monoclinic CoGe (space group C2/m, No. 12), (011) top surface, current along [01-1], single crystal with fully diffuse surfaces by r²SCAN + a Boltzmann size-effect model (remark: not checked against measurements; its bulk resistivity comes from a calculation that missed its lab check) -> thin-film resistivity at 295 K (5 nm thick) 48.2 μΩ cm, thin-film resistivity at 295 K (10 nm thick) 36.8 μΩ cm, thin-film resistivity at 295 K (20 nm thick) 30.9 μΩ cm
TiN(111) capped by a complete NH layer at the positions of the next N layer, band of the bend of NH bonded to three Ti (mixed with the symmetric Ti-N stretch of NH bonded to three Ti; Ti-N stretch of NH bonded to three Ti; the 2nd highest in wavenumber of 3 such; 10 modes per cell), 0.9 nm² cell by r²SCAN+rVV10 (remark: an idealized termination; less sure, as it couples to atoms that were held) -> share of the named motion in the band 74 %
an NbOI2-type monolayer of TaOClI (Cl and I on alternate bridges, with the metals paired across Cl), in a form with no polar shift, on the polar form's lattice by DFT (LDA) (remark: not checked against measurements; it has no polar well) -> energy relative to the polar form 0.0 meV per 8-atom cell
Ti (space group P6₃/mmc, No. 194), Ir hopping between interstitial positions by RPBE on r²SCAN geometries (remark: not checked against measurements) -> solution energy at the highest saddle (against bulk Ir) 0.65 eV
otherwise clean Si0.75Ge0.25(001)-2×1, band of the bend of SiH bonded to Ge and two Si (mixed with the bend of SiH bonded to three Si; 2 modes per cell) at the reacting site before the step H* + H* → H2(g) (at the two atoms of one dimer (Si-H and Si-H)), 2.4 nm² cell by r²SCAN+rVV10 (remark: not checked against measurements) -> infrared intensity (per cell, field normal to the surface) 0.3 km/mol
ZnInGaO₄ (space group R3m, No. 160), W dopant on an In site (WIn), ordered model, charge +3, no free-carrier scattering, averaged over directions by HSE06 (partly with r²SCAN force constants) + T-matrix and Boltzmann transport (remark: the same calculation in r2SCAN missed its lab check on dopants that give free carriers; the defect's scattering is probably a little low; the change in the bonds probably reaches beyond the atoms calculated; the real, disordered material conducts heat much less well) -> threshold defect concentration (lowering the lattice thermal conductivity at 300 K by 50%) 2e+20 cm⁻³
hydroxylated β-Ga2O3(010), with 5.8 terminal OH and 5.8 bridging OH per nm², reaction O-InCl2* + H2O → O-InCl(OH)* + HCl (co-reactant's ligand exchange; following O-H* + InCl3 → O-InCl2* + HCl; the grafted In is bonded to one O and two OH of the surface), 1.37 nm² cell by transition-state theory on HSE06-D3(BJ)//r²SCAN+rVV10 (remark: r2SCAN+rVV10 missed its lab check on barriers; the barrier may be largely the molecule's release from another site; the products lie above the transition state) -> log10 of the rate of crossing the barrier in s⁻¹ (from the gas at 1 Torr, per free site, 100 °C) -3.3, log10 of the rate of crossing the barrier in s⁻¹ (from the gas at 1 Torr, per free site, 200 °C) -2.3, log10 of the rate of crossing the barrier in s⁻¹ (from the gas at 1 Torr, per free site, 300 °C) -1.6, log10 of the rate of crossing the barrier in s⁻¹ (from the gas at 1 Torr, per free site, 400 °C) -1.1, log10 of the rate constant of crossing the barrier in s⁻¹ (from the adsorbed state, 100 °C) -1.6, log10 of the rate constant of crossing the barrier in s⁻¹ (from the adsorbed state, 200 °C) 1.4
surface reaction cyclo[C(CH₃)(SiCl)CHCHCHCH]* -> cyclo[C(CH₃)(Si)CHCHCHCH]* + Cl* on Si-terminated ZrSi₂(021) (cell setting with c < a < b) by harmonic transition-state theory on RPBE//rev-vdW-DF2 -> log10 of the forward rate constant in s⁻¹ (200 °C) 12.2, log10 of the forward rate constant in s⁻¹ (300 °C) 12.5, log10 of the forward rate constant in s⁻¹ (400 °C) 12.7, log10 of the backward rate constant in s⁻¹ (300 °C, per site at unit coverages) 1.8